Formula, Symmetry, Theory, Bulk modulus [GPa]
ordered Ta0.5Nb2.5Sn, P4/mmm, r2SCAN meta-GGA, 169
ThZrTe6, Pm, r2SCAN+D4, 26